Computed values

1. hydroxylated (1̄11) surface of monoclinic ZrO₂ with 4.5 bridging OH groups per nm², C atom (bonded to O and Ru; one of 2 alike) of intact adsorbed RuCpEt(CO)2, at a coverage of 0.75/nm²: HSE06 ΔSCF on r2SCAN+rVV10 geometries (remark: its lab check passed, but had no case like this) binding energy Eb of the carbon 1s level with respect to the vacuum level of the surface without adsorbates (calibrated to one measured line) 292.84 eV
2. hexagonal TiSi₂ (P6₂22, No. 180), C40 crystal, stretched in the [0001] direction, cell otherwise free to relax: r²SCAN lateral strain ε_lat normal to the plane containing the load axis and [21̄1̄0] at 1% longitudinal tensile strain -0.1 %, lateral strain ε_lat normal to the plane containing the load axis and [21̄1̄0] at 2.5% longitudinal tensile strain -0.2 %, lateral strain ε_lat normal to the plane containing the load axis and [21̄1̄0] at 5% longitudinal tensile strain -0.4 %, lateral strain ε_lat normal to the plane containing the load axis and [21̄1̄0] at 7.5% longitudinal tensile strain -0.5 %, lateral strain ε_lat normal to the plane containing the load axis and [21̄1̄0] at 10% longitudinal tensile strain -0.7 %
3. interfacial V in the Ru(0001)/β-Si₃N₄(0001) coincidence-lattice supercell, solute in place of Ru, 3.0 Å away from the interface plane, areal density one solute per 1.58 nm², 25:3 cell matching, rotation angle 30°, Si₃N₄ in-plane strains of 2.6% and 2.6%: r²SCAN (remark: not checked against measurements; an idealized interface, with no sites tried inside the Si3N4) solute segregation energy, referenced to a substitutional site in bulk Ru (negative values favour segregation) -0.42 eV
4. amorphous In-Zn-O with In:Zn = 1:1, O atom (bonded to 3 In and 1 Zn; 3.97 Å from the defect) at an O vacancy with one H 3.6 Å away (charge -1; as H on metal; the missing O was bonded to 1 In and 3 Zn; the metals nearest to the vacant site are In at 2.0 Å, Zn at 2.1 Å, In at 2.4 Å, In at 2.6 Å and Zn at 3.1 Å): LAK on r2SCAN geometries (remark: such values missed their lab check; a learned potential made the glass; it may ionize in a larger cell; metals trap two of the electrons, and in HSE06 such forms are almost never as stable as charge +1) ¹⁷O quadrupolar coupling constant C_Q -2.08 MHz
5. amorphous HfSiO4, reaction Hf-O + H2S → Hf-SH + H-O of one molecule with one Hf-O bond, at one 2.02 Å bond picked as typical, with the attacked Hf bonded to 6 O, and the leaving O to 3 Hf at angles of 113° and 147° to the bond: transition-state theory on r2SCAN+rVV10 (remark: not checked against measurements; a learned potential made the glass; other bonds change too; may be several orders of magnitude too high; the search is unsure in glasses with a metal; the attacked bond doesn't fully break; includes a lasting rearrangement of the glass; no tunnelling or back reaction) log10 of the reaction rate per bond in s⁻¹ at 25 °C, in equilibrium with the gas at 1 bar -20.4
6. the reaction SiHCl3* → SiHCl2* + Cl* on Ru/Si-terminated CsCl-type RuSi(110) precovered with 7.2 Cl per nm², 0.97 nm² cell: optB88-vdW//rev-vdW-DF2 (remark: the same calculation in rev-vdW-DF2 missed its lab check on clean surfaces' barriers; the layer rearranges into a higher form than its reference, and a lower one may exist; an adsorbed state may be short-lived; the surface itself rearranges; DFT didn't follow the whole path) reverse activation energy relative to the separately adsorbed products 1.26 eV
7. low-density a-InGaZnO₄ model with ρ = 5.53 g·cm⁻³, In atom (bonded to 5 O; 3.65 Å from the defect) at two interstitial H from a split H2 (charge 0; as one H on metal and a hydroxyl; the metals nearest to either H are Zn at 1.6 Å, Ga at 2.4 Å, Zn at 2.5 Å, Ga at 2.6 Å and Zn at 2.7 Å): HSE06 on r2SCAN geometries (remark: such values missed their lab check, which had only other elements; a learned potential made the glass) ¹¹⁵In quadrupole coupling C_Q (eQV_zz/h) 130 MHz
8. amorphous In-Ga-Zn oxide (In:Ga:Zn = 1:3:6), H atom (of a hydroxyl; nearest O at 0.991 and 1.77 Å; its O has Zn at 1.94 Å (which has 4 O), Zn at 1.99 Å (5 O), Zn at 2.07 Å (5 O)) at interstitial H (charge +1; as a hydroxyl; nearest metals Zn at 2.3 Å, Zn at 2.4 Å, Zn at 2.5 Å, Ga at 2.8 Å and Zn at 2.8 Å): r²SCAN (remark: such values missed their lab check, which had only other elements; a learned potential made the glass) nuclear quadrupole coupling constant C_Q of ²H 0.214 MHz, EFG tensor asymmetry 0.04
9. Al(CH₃)₃(ads) on RuAl(100) (Al-term., 11.2 CO/nm² preadsorbed), supercell area of 1.07 nm²: optB88-vdW//rev-vdW-DF2 (remark: the same calculation in rev-vdW-DF2 missed its lab check on clean surfaces; it may split as it lands; it binds differently on the clean surface) ΔΔE_ads vs. clean surface (positive = weaker binding) 1.01 eV
10. c-BN, Mn atom occupying a B lattice site (Mn_B), charge +2, spin 1, about Td symmetry, nucleus: Mn with 4 N at 1.73 Å, part of the defect and with the most spin: PBEsol on HSE06 geometries (remark: transition-metal guests' couplings missed their lab check; the orbital term is left out, and may be large) ⁵⁵Mn isotropic hyperfine coupling constant -69.8 MHz, ⁵⁵Mn dipolar HFC constant (A∥ − A_iso)/2 0.00 MHz
11. Pd_5 cluster on the clean TiC(100) surface, lowest-energy geometry found, no chemical reaction with the support: r2SCAN+rVV10 (remark: this method missed its lab check) energy gain per atom on clustering of isolated adatoms (positive if clustering is favorable) 0.42 eV, energy to remove one atom from the cluster as an isolated adatom 0.50 eV, energy released per atom on forming the adsorbed cluster from free gas-phase atoms (positive if exothermic) 3.94 eV, ΔE of fission into supported clusters of size 3 and 2 0.74 eV
12. GaP, Ru atom occupying a Ga lattice site (Ru_Ga), charge -1, spin 1, about C3v symmetry, nucleus: P with 4 Ga at 2.36 to 2.38 Å, 5.98 Å from the atom with the most spin, mean of 3 alike: DD-PBE0 on HSE06 geometries (remark: the ground state is unsure) N↑ − N↓ in the atom's Voronoi cell 0.008 electrons
13. tetragonal SrTiO3 (I4/mcm), Mo on Ti's site, charge 0, spin 1, about C4h symmetry: PBEsol on HSE06 geometries (remark: some of the distortion may be the host's own) total net spin on molybdenum atoms 0.88 electrons, total net spin on oxygen atoms 0.29 electrons, total net spin on strontium atoms 0.04 electrons, total net spin on titanium atoms 0.79 electrons
14. protonolysis reaction Ti(OH)Br₃(g) + H₂O(g) → Ti(OH)₂Br₂(g) + HBr(g): ωB97X-D3(BJ) R_Ti–Br (reacting bond in reactant 1) 2.32 angstrom, first-reactant Mayer bond order for the Ti–Br bond that undergoes reaction 1.15, atomic charge of Ti in the first reactant from Hirshfeld population analysis 0.41 e, H–O interatomic distance for the bond undergoing reaction in the second reactant 0.96 angstrom, BO_Mayer(H–O) of the reacting bond in reactant 2 1.00
15. unpassivated IrO₂(110) surface, etch step *Ir + *OH + HBr(g) → *Ir-Br + H2O(g) (HBr turning OH into H2O; once the site has reacted with 1 HBr), 1.20 nm² supercell: rev-vdW-DF2//r2SCAN+rVV10 (remark: not checked against measurements; a better way to the gas may need less) desorption energy (E_des) of the gas-phase product 2.22 eV
16. clean monoclinic HfO₂(1̄11) surface, surface O atom (bonded to 2 Hf, and to Si of the adsorbate; 0.1 Å above the adsorbate-free surface's top heavy atom) beside reacted SiMe2Cl2 (split into C2H6ClSi (on Hf and O) and Cl (on Hf)), at a coverage of 0.76/nm²: r2SCAN+rVV10 (remark: other products may be lower) smallest bonded O–Hf distance 2.14 angstrom, longest O-Hf bond distance 2.23 angstrom, O–Si(ads) bond length 1.63 angstrom
17. clean W(110) surface after addition of 4.7 O/nm², recoil ejection of W from the surface, outward normal kick of 12.58 eV, W site with 10 W-W and 2 W-O bonds to the surface, 1.15 Å down from the uppermost atom, 0.85 nm² surface cell at 0 K, one trajectory: r2SCAN molecular dynamics restoring force on the tungsten atom at t = 152.23 fs 1.76 eV/Å, restoring force on the tungsten atom at t = 206.23 fs 0.65 eV/Å, restoring force on the tungsten atom at t = 272.23 fs 0.28 eV/Å
18. La₂Si₂O₇ with an amorphous structure, one Ar atom, deepest energy well in a single cell, centered 2.51 Å from the closest atom of the undisturbed matrix, with a closest contact of 2.65 Å between Ar and O: r2SCAN+rVV10 (remark: not checked against measurements; a learned potential made the glass) incorporation energy E_inc (free-gas reference, negative means bound) 0.64 eV, E_sol(with ZPE) − E_sol(without ZPE) 0.03 eV
19. cubic ScN (Fm3̄m, No. 225), tensile axis ∥ [110], all other σij = 0: r²SCAN (remark: past the first instability in r2SCAN) lateral strain ε_lat normal to the plane containing the load axis and [001] at 22.5% longitudinal tensile strain 0.6 %, lateral strain ε_lat normal to the plane containing the load axis and [001] at 25% longitudinal tensile strain 1.0 %, lateral strain ε_lat normal to the plane containing the load axis and [001] at 27.5% longitudinal tensile strain 1.4 %, lateral strain ε_lat normal to the plane containing the load axis and [001] at 30% longitudinal tensile strain 1.8 %, lateral strain ε_lat normal to the plane containing the load axis and [001] at 32.5% longitudinal tensile strain 2.3 %, lateral strain ε_lat normal to the plane containing the load axis and [001] at 35% longitudinal tensile strain 2.8 %
20. 2L InS with GaSe-type layers in antiparallel orientation and AbbA BaaB registry, sites labeled bottom to top, uppercase for anions and lowercase for cations: HSE06 on r2SCAN+rVV10 geometries (remark: not checked against measurements) vacuum-aligned VBM (upper-side vacuum as zero, at 0.18 of the Γ-to-K path) -6.686 eV, layer 1 contribution to the VBM (layers counted from the bottom) 50 %, layer 2 contribution to the VBM (layers counted from the bottom) 50 %, conduction band minimum at Γ relative to the top vacuum level -4.371 eV, share of the CBM partial charge density in layer 1 from the bottom 50 %, share of the CBM partial charge density in layer 2 from the bottom 50 %
21. rock-salt Al₀.₆₇Sc₀.₃₃N co-doped with 4.17 at.% Zn and 4.17 at.% Si (cation basis), fully relaxed, single Al₂₈Sc₁₆Si₂Zn₂N₄₈ SQS: LDA (remark: the same calculation in r2SCAN+rVV10 missed its lab check) relative energy with respect to the wurtzite phase 44.9 meV per formula unit
22. wurtzite ZnO (P63mc), In on Zn's site next to a vacancy of O, net spin 0 μB at charge +3 and 1 μB at charge +2, in a metastable form at charge +2: r²SCAN (remark: one charge is never the lowest (negative U); the pair isn't bound at some charges; one charge would lose its carrier to a band; such values missed their lab check) E(q = +3, Req of q = +2) − E(q = +3, Req of q = +3) 1.01 eV
23. NiAl (Pm-3m), Bi migration by the vacancy mechanism, starting from Bi on Ni's site and a vacancy of Ni, whose lowest pair has Bi moved to Al's site, rich limits set by the pure elements or spontaneous vacancies, ignoring other compounds: optB86b-vdW on r2SCAN geometries (remark: the same calculation in r2SCAN missed its lab check; may not be converged with the cell's size; an upper bound; diffusion in real samples may be far faster) Ni-rich activation energy for diffusion via equilibrium vacancies 2.70 eV, Al-rich activation energy for diffusion via equilibrium vacancies 1.64 eV
24. ligand loss from adsorbed Al(N(CH₃)₂)3I to adsorbed Al(N(CH₃)₂)2I plus adsorbed N(CH₃)₂ on D0₂₃ ZrAl₃(110) with Al termination: harmonic transition-state theory on r2SCAN+rVV10//rev-vdW-DF2 (remark: the same calculation in rev-vdW-DF2 missed its lab check on barriers) log10(kf/s⁻¹) at 200 °C 7.9, log10(kf/s⁻¹) at 300 °C 8.5, log10(kf/s⁻¹) at 400 °C 9.0, lg(k_rev/s⁻¹) at 300 °C, site-normalised, unit coverages -3.0